Compound; Symmetry; Case; Functional; Remark; Result
Sc4SbTe3; No. 139; (100) face, film thickness 14.5 Å; DFT-PBEsol; -; surface energy per unit area 0.43 J m-2
SrIrBN; No. 129; -; mBEEF; -; DOS within ~0.4 eV of E_F 0.411 states/eV per atom
WMo3Se5Te3; No. 1; As_Te (next to 2 Mo and 1 W), 1 of 6 replaced; DFT (LDA); doubtful: it includes the strain energy of another functional's geometry; substitution energy 0.69 eV
Sr3Fe3Si2NbO14; P321; Al substituting for Si, 1 in 6; BEEF-vdW; not the ground state; "total spin magnetic moment of the cell 44 μB; largest single-site spin moment (m_max) 3.895 μB"
La3Zn2Sn2; No. 71; neutral Sn_i, 35-atom host supercell, chemical potentials taken from the elemental phases; PET-OMat-S (machine-learned potential); doubtful: a label or description may not fit the structure that was computed; formation enthalpy -0.09 eV
KInH; R-3m; neutral In vacancy, 24-atom cell; r2SCANh; doubtful; "total spin magnetic moment of the cell 0.500 μB; largest single-site spin moment (m_max) 0.033 μB"
β-PbO; Pbcm; Ta substituting for Pb, 1 in 16; rVV10; -; substitution energy -1.01 eV
MgY2Rh3; No. 164; (10-10) face, film thickness 12.1 Å; hybrid DFT (HSE06); -; computed band gap 0.00 eV
Cu2Al4AsPSe4; No. 21; -; hybrid DFT (HSE06); -; average electron effective mass 0.26 m0
hexagonal C40 TiSi2; -; Cd_Si, with 16.7% cadmium; DFT (r2SCAN); -; DOS within ~0.4 eV of E_F 0.607 states/eV per atom
Mg2GaHg5Te8; No. 1; two dopants in close proximity; DFT (LDA); doubtful: it includes the strain energy of another functional's geometry; energy of the pair relative to the two isolated defects 0.107 eV
Li3MgAl4; No. 115; neutral Mg_Al (next to 4 Al and 8 Li), 32-atom host supercell, chemical potentials taken from the elemental phases; DFT-PBEsol; doubtful: it relaxed to a cell whose proportions differ from the given one's by over 8%; formation enthalpy 0.18 eV
Ag2ZnSiTe4; No. 121; Ga_Si, 1 of 5 replaced; DFT (r2SCAN); -; "computed max. energy gap near E_F 0.510 eV; computed electronic gap between occupied and empty levels 0.000 eV"
MnCr2WO8; Cmmm; -; DFT-PBEsol; -; net magnetization 0.71 μ_B/atom
Zr3IrGa5; No. 189; (10-10) face, film thickness 17.2 Å; DFT (r2SCAN); -; DOS within ~0.2 eV of E_F 0.298 states/eV per atom
B11 TiAu; P4/nmm; Re substituting for Au, 1 in 16; r2SCAN+SOC; doubtful: the average over energy may be far from the value at the Fermi level itself, and can even change the other way; DOS within ~0.4 eV of E_F 0.617 states/eV per atom
Mg4Pt2Ga3; No. 12; (110) face, film thickness 8.1 Å; DFT-PBEsol; -; surface energy per unit area 1.27 J m-2
Cd3Hg2Se2Te3; No. 8; (010) face, film thickness 9.0 Å; DFT-PBEsol; -; CBM depth below vacuum 4.28 eV
WPt2Si3; No. 26; -; optB86b-vdW; -; computed band gap 0.00 eV
BaHfP2; No. 166; (11-20) face, film thickness 3.9 Å; HSE12; doubtful: this k-mesh is coarse for a metal; CBM depth below vacuum 2.33 eV
SrSO2; No. 41; -; hybrid DFT (HSE06); doubtful: it includes the strain energy of another functional's geometry; energy of mixing ΔE_mix (reference states: SrS3 and SrO3, both in space group Aea2) -619.9 meV/atom
Pb3S2Se; No. 11; (010) face, film thickness 8.4 Å; DFT-PBEsol; -; surface energy per unit area 0.35 J m-2
Ni2SnTe2; P63/mmc; sheet, 1 layer; r2SCAN+D3(BJ); -; cleaving energy 0.63 J m-2
In6P2AsSb3; No. 25; -; MS0; -; computed electronic gap between occupied and empty levels 0.000 eV